GaAs (gallium arsenide), complex formed by a substitutional nitrogen impurity at the arsenic site and a substitutional tellurium impurity at the arsenic site, q = +1, point group Cs by HSE06 at r2SCAN's lattice -> mean N–Ga distance over 4 neighbors of the defect N atom in a 64-site cell with one k-point 2.068 angstrom